[PET-MAD-S 1.6 (machine-learned potential)] Zr₃HfO₈ (P4̄m2): atomic volume = 11.3 Å3/atom